Calculated properties

hafnium germanate (HfGeO$_{4}$) in Pmmm by mBEEF -> calculated band gap 1.82 eV
AgK$_{4}$RbSb$_{2}$ in R$\bar{3}$m by SevenNet-0+D3(BJ) (machine-learned potential) (remark: without LO-TO splitting) -> top optical phonon 188 cm-1
LiBGeO$_{4}$ in I$\bar{4}$ by PBEsol -> calculated smallest direct gap 4.992 eV
AlB2N2P in I-4m2 by PET-OMAD-S+D3(BJ) (machine-learned potential) -> bulk modulus 210 GPa